Calculated properties

Compound & Symmetry & Case & Functional & Remark & Result \\
\hline
diffusion of the pair of substitutional Cl and a vacancy on Si sites along the (131) twin boundary in C54 TiSi2 & - & axes labelled shortest to longest as a, b, c & r2SCAN & not checked against measurements & migration barrier E$_m$, [10$\bar{1}$] direction 2.01 eV; in-plane migration barrier perpendicular to [10$\bar{1}$] 2.45 eV; minimum migration barrier over directions, relative to the bulk value 0.85 eV; migration barrier in the easiest direction minus the bulk's, plus the segregation energy -0.66 eV \\
NbN & P-6m2 & Fe migration by the vacancy mechanism, on N's site, paired with a vacancy of N, rich limits set by the pure elements or spontaneous vacancies, ignoring other compounds & PBEsol on r2SCAN geometries & the same calculation in r2SCAN missed its lab check; diffusion in real samples may be far faster & activation energy for diffusion including vacancy formation in the niobium-rich limit 3.16 eV; activation energy for diffusion including vacancy formation in the nitrogen-rich limit 5.83 eV \\
polar Pca2₁ orthorhombic ZrO$_2$ & - & (101) thin film, +3% biaxial misfit strain, collective polarization reversal with the roles of the polar and spacer layers interchanged & r2SCAN & not checked against measurements & ferroelectric switching barrier 2.6 meV per formula unit; c-axis spontaneous polarization, half the polarization change on switching 37.0 μC cm⁻² \\
amorphous Mo36Si54C10 & - & melt-quenched & r2SCAN on PBEsol geometries & some light atoms bonded to each other; a learned potential made the glass & estimated proportion of the projected density of states (PDOS) at E$_F$ due to Mo 86 %; estimated proportion of the projected density of states (PDOS) at E$_F$ due to Si 11 %; estimated proportion of the projected density of states (PDOS) at E$_F$ due to C 3 % \\
clean m-HfO$_2$($\bar{1}$11) & - & Si atom (in SiH3; bonded to 3 H, and to O of the surface) of reacted SiH3Cl (split into SiH3 (on O) and Cl (on Hf)), adsorption density 0.76 nm⁻² & PBEsol ΔSCF on r2SCAN+rVV10 geometries & its lab check passed, but had no case like this; other products may be lower & Si 2p3/2 BE (vs. E$_{vac}$ of the adsorbate-free surface, one-point calibration to experiment) 106.48 eV \\
aqueous-phase attack of the HF$_2$⁻ ion that cleaves the Si–N bond of Si(OH)$_3$-NH$_2$ (a cluster representing silicon nitride) & - & no added explicit waters, c(etchant) = 1 mol dm⁻³, via an associative pathway & LC-ωPBE-D3(BJ)/SMD//B3LYP-D4 & this method missed its lab check; with so few waters the barrier may be far off; ωB97M-V's Si-N barriers are far below those from measured etch rates & Gibbs energy of activation at 25 °C taken as the largest increase from the reactants or any preceding minimum 58.3 kJ/mol; decadic logarithm of the Eyring–Polanyi rate per bond in s⁻¹ at 25 °C with etchant at 1 mol dm⁻³ 2.6 \\
amorphous In-Ga-Zn oxide (In:Ga:Zn = 1:1:2) & - & O atom (bonded to 2 In and 1 Ga; 3.13 Å from the defect) at an O vacancy with one H 2.4 Å away (charge -1; as H on metal; the missing O was bonded to 1 In, 1 Ga and 2 Zn; the metals nearest to the vacant site are Zn at 1.5 Å, Zn at 1.6 Å, In at 2.0 Å, Ga at 3.0 Å and Ga at 3.6 Å) & r2SCAN & such values missed their lab check; a learned potential made the glass; it may ionize in a larger cell; metals trap two of the electrons, and in HSE06 such forms are almost never as stable as charge +1; includes a lasting rearrangement of the glass & NQCC C_Q for ¹⁷O 4.80 MHz; electric-field-gradient (EFG) asymmetry η 0.72 \\
atomic H adsorbed on Rh(211) precovered with 11.2 H per nm² & - & 1.07 nm² cell & rev-vdW-DF2 & this method missed its lab check on clean surfaces & ΔE$_f$ (vs. H$_2$(g)) -0.45 eV; ΔE$_{ads}$ relative to the clean surface (positive = weaker adsorption) 0.11 eV \\